DFT results

Within PBEsol, a neutral missing Al atom (v_{Al}) in AlBN2 (P3m1, #156) (under -1% of biaxial strain in the (0001) plane, 36-atom cell, from the pure elements) is found to have an E_form of 7.57 eV. Within LDA, a neutral missing Zr atom (v_{Zr}) (8-fold site) in Zr5Bi3As (P63/mcm, #193) (36-atom cell, from the pure elements) (remark: doubtful: it includes the strain energy of another functional's geometry) is found to have an E_form of 1.11 eV. A neutral missing Cs atom (v_{Cs}) in cesium tin(IV) iodide double perovskite (36-atom cell, from the pure elements) was studied in r²SCAN+D3(BJ) (remark: doubtful: it includes the strain energy of another functional's geometry), where its E_form equals 4.96 eV. A neutral missing Mo atom (v_{Mo}) in Mo2GaC MAX phase (P63/mmc, #194) (32-atom cell, from the pure elements) was studied in r²SCAN (remark: doubtful: it includes the strain energy of another functional's geometry), where its E_form equals 0.94 eV.